Computed values

When the reaction 5 Mo(CO)6(g) + 3 SiHCl3(g) + 3 H2(g) → Mo5Si3(s) + 30 CO(g) + 9 HCl(g) is calculated with ωB97M(2) with measured sublimation enthalpies and rev-vdW-DF2's formation energy of the solid (remark: the same calculation in ωB97M-V missed its lab check), the ΔH(298 K) of reaction is 18.76 eV. We ran ωB97M(2) with measured sublimation enthalpies on the reaction Pt(CH3)2(CO)2(g) + 5/3 O3(g) → Pt(s) + 2/3 CO2(g) + 2 CO(g) + 5/3 O2(g) + 4/3 CH4(g) + 1/3 H2O(g) (remark: the same calculation in ωB97M-V missed its lab check) and found that its ΔH(298 K) of reaction is -7.36 eV. We ran ωB97M(2) with measured sublimation enthalpies and rev-vdW-DF2's formation energy of the solid on the reaction TaH3Cp2(g) + 2 SiH4(g) → TaSi2(s) + 2 CpH(g) + 9/2 H2(g) (remark: the same calculation in ωB97M-V missed its lab check) and found that its ΔH(298 K) of reaction is -0.03 eV. We ran ωB97M-V with measured sublimation enthalpies and rev-vdW-DF2's formation energy of the solid on the reaction Ti(CH3)Cl3(g) + 2 SiHCl3(g) + 4 H2(g) → TiSi2(s) + CH4(g) + 9 HCl(g) (remark: this method missed its lab check) and found that its ΔH(298 K) of reaction is 4.99 eV.